Compound	Space group	System	Method	Remark	Result
fluorite-type PtSn2	Fm-3m	(111) surface, 11.2 Å film	GGA-PBE	-	mean density of states in a window of roughly ±0.2 eV centred on EF 0.413 states/eV per atom
Nd₂O₂Sb	I4/mmm	-	WC	-	mean density of states in a window of roughly ±0.2 eV centred on EF 5.197 states/eV per atom; spin polarization around the Fermi energy 96.82 %; largest local magnetic moment (spin contribution) 3.015 μ_B
TeSe	P4/mmm	(001) surface, 9.4 Å film	PBE+D4	-	mean density of states in a window of roughly ±0.2 eV centred on EF 0.545 states/eV per atom
LiNiSSe	P3m1	(112̄0) slab, film 5.2 angstroms in thickness	PBE+rVV10L	-	mean density of states in a window of roughly ±0.2 eV centred on EF 0.708 states/eV per atom
Fe₃Sn	Fm3̄m	(1 1 0) slab, film 6.3 angstroms in thickness	r²SCAN	-	mean density of states in a window of roughly ±0.2 eV centred on EF 0.573 states/eV per atom; spin polarization around the Fermi energy -50.06 %; largest local magnetic moment (spin contribution) 2.859 μ_B
HfN₄Nb₃	Imm2	(1 0 0) slab, film 7.5 angstroms in thickness	GGA-PBE	-	mean density of states in a window of roughly ±0.2 eV centred on EF 0.610 states/eV per atom
CoMo₂Ni	Pmmm	(1 1 0) slab, film 8.6 angstroms in thickness	LDA	-	mean density of states in a window of roughly ±0.2 eV centred on EF 0.956 states/eV per atom
Mn	Fm3̄m	(1 1 1) slab, film 6.1 angstroms in thickness	revPBE	doubtful	mean density of states in a window of roughly ±0.2 eV centred on EF 1.681 states/eV per atom
PtPdNi2	Pmmm	(110) surface, 6.5 Å film	LDA	-	mean density of states in a window of roughly ±0.2 eV centred on EF 1.915 states/eV per atom; spin polarization around the Fermi energy -62.56 %; largest local magnetic moment (spin contribution) 0.863 μ_B
ZrVP	Pnma	(001) surface, 7.8 Å film	LDA	-	mean density of states in a window of roughly ±0.2 eV centred on EF 0.838 states/eV per atom
CCrNZr	P3m1	(112̄0) slab, film 9.1 angstroms in thickness	LDA	-	mean density of states in a window of roughly ±0.2 eV centred on EF 0.747 states/eV per atom; largest local magnetic moment (spin contribution) 0.000 μ_B
CoFe	P6̄m2	(112̄0) slab, film 8.6 angstroms in thickness	GGA-PBEsol	doubtful	mean density of states in a window of roughly ±0.2 eV centred on EF 2.428 states/eV per atom
Nb	-	(110)-cut slab, thickness ≈ 9 Å, Ta substituted for the outermost Nb	GGA-PBE	-	mean density of states in a window of roughly ±0.2 eV centred on EF 1.509 states/eV per atom
VMn	Pm-3m	(110) surface, 9.9 Å film	LDA (VWN)	doubtful	mean density of states in a window of roughly ±0.2 eV centred on EF 0.878 states/eV per atom
TaGa2Al	-	(100) film, about 8 Å thick	GGA-PBE	-	mean density of states in a window of roughly ±0.2 eV centred on EF 0.493 states/eV per atom
GeNi₂Si	Pmc2₁	(0 1 0) slab, film 17.2 angstroms in thickness	LDA	-	mean density of states in a window of roughly ±0.2 eV centred on EF 0.447 states/eV per atom
Ge₂MnNi₂	Cmcm	(0 0 1) slab, film 14.9 angstroms in thickness	GGA-PBE	-	mean density of states in a window of roughly ±0.2 eV centred on EF 0.568 states/eV per atom; spin polarization around the Fermi energy 1.44 %; largest local magnetic moment (spin contribution) 3.297 μ_B
Heusler TaRu2Al	Fm-3m	(110) surface, 8.7 Å film	GGA-PBEsol	-	mean density of states in a window of roughly ±0.2 eV centred on EF 0.551 states/eV per atom
CoNiSi₂	P2₁	(0 0 1) slab, film 4.4 angstroms in thickness	revPBE	-	mean density of states in a window of roughly ±0.2 eV centred on EF 0.546 states/eV per atom
potarite (HgPd)	-	(1 1 0) slab, film 12.7 angstroms in thickness	LDA	-	mean density of states in a window of roughly ±0.2 eV centred on EF 0.287 states/eV per atom
AuIn₂Sn₂	Fmm2	(0 1 0) slab, film 4.9 angstroms in thickness	GGA-PBE	-	mean density of states in a window of roughly ±0.2 eV centred on EF 0.499 states/eV per atom
HfTi4N5	I4/m	-	r²SCAN	-	mean density of states in a window of roughly ±0.2 eV centred on EF 0.422 states/eV per atom
Al₅In₂	C2/m	-	GGA-PBE	-	mean density of states in a window of roughly ±0.2 eV centred on EF 0.394 states/eV per atom
Cu₂Sb₂Sr	P4/nmm	(1 0 0) slab, film 9.0 angstroms in thickness	r²SCAN	-	mean density of states in a window of roughly ±0.2 eV centred on EF 0.420 states/eV per atom